Calculations on P substituting for S in NbWS2Te2 (P-6m2) (12.5% P) with r2SCAN+rVV10 (remark: doubtful: the cells may differ in a second way, such as a distortion that only some of them made, so their differences needn't come from the stated change) yield a DOS near E_F (about ±0.4 eV) of 0.523 states/eV per atom.

Calculations on MgZn2-type Os₂Lu with MS2 yield a DOS near E_F (about ±0.4 eV) of 0.899 states/eV per atom.